compound & symmetry & case & theory & remark & Seebeck coefficient at room temperature and a carrier concentration of 1e+18 cm⁻³ [uV/K] & Seebeck coefficient at room temperature and a carrier concentration of 1e+19 cm⁻³ [uV/K] & Seebeck coefficient at room temperature and a carrier concentration of 1e+20 cm⁻³ [uV/K] & Seebeck coefficient at room temperature and a carrier concentration of 1e+21 cm⁻³ [uV/K] \\
\hline
Ni$_{2}$BaS$_{4}$ & P2$_{1}$/m & holes in the valence band & r2SCAN + spin-orbit coupling & The undoped crystal's own electrons and holes change the coefficient by 10 μV/K or more up to 10¹⁸ per cm³ at 600 K and up to 10²⁰ at 900 K, and the second set's often at heavier doping and lower temperature too. Those values, of which some even have their sign reversed, hang on the gap, and on giving electrons and holes the same relaxation time. r2SCAN usually makes a gap too narrow. HSE06 gives these bands a gap of 1.95 eV & 663 & 464 & 269 & 97 \\
KAuCl4 & P21/c & holes & HSE06 + spin-orbit coupling & - & 666 & 467 & 271 & 82 \\